First-principles data

| formula | symmetry | method | result |
|---|---|---|---|
| HoMn6Sn6 | P6/mmm | r2SCAN | absolute local spin moment on Mn with SOC included and 4f moments omitted 3.59 μB |
| ErPa4O10 | I4/m | r2SCAN | absolute local spin moment on Pa with SOC included and 4f moments omitted 0.42 μB; total ms (with SOC, excl. 4f) 2.18 μB per formula unit |
| TmAcNpO6 | P-31c | r2SCAN | absolute local spin moment on Np with SOC included and 4f moments omitted 0.97 μB; total ms (with SOC, excl. 4f) 0.94 μB per formula unit |
| Tb6FeSb2 | P-62m | r2SCAN+rVV10 | absolute local spin moment on Tb with SOC included and 4f moments omitted 0.20 μB; absolute local spin moment on Fe with SOC included and 4f moments omitted 2.66 μB; total ms (with SOC, excl. 4f) 0.56 μB per formula unit |
| Pm5Re2O12 | C2/m | r2SCAN | absolute local spin moment on Re with SOC included and 4f moments omitted 0.52 μB |
| Rb4Pr3NpS8 | R-3m | r2SCAN+rVV10 | absolute local spin moment on Np with SOC included and 4f moments omitted 3.55 μB; total ms (with SOC, excl. 4f) 3.87 μB per formula unit |
| Ba2NdUO6 | C2/m | r2SCAN+U | absolute local spin moment on U with SOC included and 4f moments omitted 0.89 μB |
| Ba2SmReO6 | Fm-3m | r2SCAN | absolute local spin moment on Re with SOC included and 4f moments omitted 0.84 μB |
| DyNpPo4 | Imm2 | r2SCAN+rVV10 | absolute local spin moment on Np with SOC included and 4f moments omitted 3.55 μB; total ms (with SOC, excl. 4f) 3.57 μB per formula unit |
| TlSr2NdCu2O7 | Pmm2 | r2SCAN | absolute local spin moment on Cu with SOC included and 4f moments omitted 0.49 μB |